## gaseous ZnCpEt, name: (cyclopentadienyl)(ethyl)zinc
ωB97M-V//ωB97X-D3(BJ) results
remark: the ion is at best metastable
Zn(4s) character of the attached electron's orbital in the anion's rearranged structure: 41 %
C(2p) character of the attached electron's orbital in the anion's rearranged structure: 21 %
C(2s) character of the attached electron's orbital in the anion's rearranged structure: 6 %
fraction of the rearranged anion's excess-electron orbital lying outside the occupied free-atom shells: 31 %
RMS radius of the excess-electron orbital in the rearranged anion: 2.5 angstrom